Calculated properties

Hf8Pd3Cu (P4/mmm, no. 123); r2SCAN; formation energy: -0.42 eV per atom
Sr2PtRuO6 (C2/m, no. 12); r2SCAN; formation energy: -1.86 eV per atom
NiAu2Sn4 (C2/m, no. 12); r2SCAN; formation energy: -0.15 eV per atom
InRh5S8 (F-43m, no. 216); r2SCAN; formation energy: -0.59 eV per atom